Simulation summary

Within RPBE ΔSCF on r2SCAN+rVV10 geometries, a C atom (bonded to O and Co, and to Cu of the surface; one of 2 alike) of intact adsorbed CoCp(CO)2 on bare Cu(111) (coverage 1.14 per nm²) (remark: its lab check passed, but had no case like this) is found to have a core-level C 1s binding energy (from the Fermi level, calibrated to one measured line) of 285.83 eV.
Within rev-vdW-DF2, *CH3NCH2 → *CH2NCH2 + *H on t-WSi2(112) (tetragonal phase, Si-terminated) (remark: not checked against measurements; the surface itself rearranges) is found to have a reaction energy (each species adsorbed separately) of -0.54 eV.
Within DFT (LDA), HfO2:Ca (Pca2₁, 3.12% cation-site substitution, 1.56% of O sites vacant for charge balance) ((001) thin film, in-plane biaxial strain 0%, one Hf31CaO63 quasirandom supercell, homogeneous ferroelectric switching along the polar/spacer layer-exchange path) (remark: not checked against measurements) is found to have a switching barrier of 66.1 meV per formula unit, an energy of the reversed state relative to the start, with the dopants left in place of 20.1 meV per formula unit and a spontaneous polarization (half the charge switched along c) of 52.7 μC/cm².
An O atom (neighbours Ga at 1.89 Å (which has 4 O), Ga at 1.92 Å (5 O), In at 2.29 Å (5 O), In at 2.30 Å (6 O)) in amorphous oxide with a metal composition of In:Ga:Zn = 4:2:3 (quenched structure 1, no defects, broadening of 1 eV, energy axis shifted so the ZnO peak matches experiment) was studied in LAK with a full core hole on r2SCAN geometries (remark: such values missed their lab check; a learned potential made the glass), where its onset of the O K-edge absorption (where the cross-section reaches 0.25 Mb) equals 532.51 eV, its centroid of the O K-edge absorption (over 528 to 548 eV) equals 538.40 eV, its peak energy of the O K-edge absorption (1st of 3 peaks) equals 534.3 eV, its peak energy of the O K-edge absorption (2nd of 3 peaks) equals 537.4 eV and its peak energy of the O K-edge absorption (3rd of 3 peaks) equals 539.4 eV.
Within scalar-relativistic r2SCAN, a free pair of neutral magnesium and hafnium atoms (lowest-energy state found, separate α and β spatial orbitals) is found to have a net number of unpaired spins (0.6 Å apart) of 2, a net number of unpaired spins (0.7 Å apart) of 0.00, a net number of unpaired spins (0.8 Å apart) of 0.00, a net number of unpaired spins (0.9 Å apart) of 0.00, a net number of unpaired spins (1 Å apart) of 4 and a net number of unpaired spins (1.1 Å apart) of 4.
Within harmonic transition-state theory on r2SCAN+rVV10//rev-vdW-DF2, the reaction Cu(CH3)* + H* → Cu* + CH4* on Al-terminated θ-CuAl2(001) (remark: the same calculation in rev-vdW-DF2 missed its lab check on barriers; the saddle is only one stage's, and another may be higher; a lower minimum lies just before the saddle; DFT didn't follow the whole path) is found to have a log10 of the forward rate constant in s⁻¹ (200 °C, per site at unit coverages) of 5.8, a log10 of the forward rate constant in s⁻¹ (300 °C, per site at unit coverages) of 7.0 and a log10 of the forward rate constant in s⁻¹ (400 °C, per site at unit coverages) of 7.8.
Within rev-vdW-DF2//r2SCAN+rVV10, SiCl4/a-SiO2 with 4.1 surface OH groups per nm² (coverage 0.69 × 10¹⁴ cm⁻², molecular state) (remark: the same calculation in r2SCAN+rVV10 missed its lab check; one small patch, and a learned potential made the glass; the surface is metastable, as it has a lower form) is found to have an adsorption energy (negative if bound) of -0.56 eV.
Within scalar-relativistic r2SCAN, an isolated pair of neutral La and Hg atoms (lowest electronic state found, head-on collision, by centre-of-mass energy) (remark: not checked against measurements) is found to have a distance of closest approach (at 300 eV) of 1.039 Å, a distance of closest approach (at 1000 eV) of 0.784 Å and a distance of closest approach (at 3000 eV) of 0.577 Å.